| Compound | Space group | Theory | Second-largest principal plasma energy ħω_p as a fraction of the largest | Flat-surface solar absorptance [%] | T_vis (daylight, 10 nm thick film) [%] | LSPR quality factor −ε′/ε″ (λ = 633 nm) | Reflectivity R(λ = 633 nm) [%] | Reflectance difference between polarizations at 633 nm [points] |
|---|---|---|---|---|---|---|---|---|
| Ta3WTe2S6 | Imm2, orthorhombic | r2SCAN | 0.85 | 67 | 49 | 0.00 | 29 | 9 |